Rb3SF (Pm-3m) was studied in SevenNet-l3i5 (machine-learned potential), where its atomic volume equals 30.9 Å³/atom.